Simulation summary

| Formula | Theory | Remark | Migration activation energy E_m of interstitial(cy) W parallel to [1-50] [eV] |
|---|---|---|---|
| intergranular diffusion of W along the Σ13 (510)[001] symmetric tilt grain boundary of bcc Mo | RPBE | the same calculation in r2SCAN missed its lab check; may depend on the cell's width | 3.67 |